| crystal | symmetry | case | theory | remark | ionisation energy [eV] |
|---|---|---|---|---|---|
| rhombohedral ordered LaP0.5As0.5(11-20) surface | R-3m | slab thickness = 4.3 Å | MVS | - | 3.82 |
| CdZn2Te3 | Cmc21 | (100) surface, 19.7 Å film | HSE06 | - | 5.77 |
| orthorhombic RaAg2SnSe4(010) surface | I222 | slab thickness = 11.3 Å | PBEsol | - | 5.06 |
| AgInSe2 | - | (11-20) surface slab, film thickness ~9 Å, plane indexed on the ordered lattice | HSE06 | doubtful: this k-mesh is coarse for a metal | 6.02 |
| orthorhombic Ca2CdSbBi(100) surface | Cmc21 | slab thickness = 4.7 Å | HISS | - | 4.78 |
| ScGa2N3 | Cmc21 | (110) surface, 9.7 Å film | r²SCAN | - | 4.94 |
| tetragonal HfGeO4(100) surface | P-421m | slab thickness = 11.6 Å | HSE06 | - | 8.57 |
| rhombohedral Ag2ZrCl6(0001) surface | R-3 | slab thickness = 11.7 Å | PBEsol | - | 6.72 |
| AgSnInSe3 | Cmcm | (110) surface, 11.3 Å film | r²SCAN | - | 5.57 |
| orthorhombic ScAgSe2(010) surface | P212121 | slab thickness = 9.8 Å | r2SCAN+SOC | - | 5.89 |
| triclinic LiCN4H2O | P-1 | isolated sheet, 2-layer slab | PBEsol+D3 | - | 5.66 |
| Al2B2P3As | P3m1 | (11-20) surface, 8.8 Å film | N12 | - | 4.87 |
| rhombohedral Bi2S2Te | R-3m | isolated sheet, 2-layer slab | PBEsol+D3(BJ) | - | 6.17 |
| rutile PbO2(110) surface | - | slab thickness = 14.1 Å | r²SCAN | - | 7.78 |
| Mn2CoO6 | C2/m | sheet, 2 layers | HSE06+D3(BJ) | not the ground state | 9.43 |
| monoclinic CrGaSe3 | P21/m | isolated sheet, 2-layer slab | BEEF-vdW | - | 5.69 |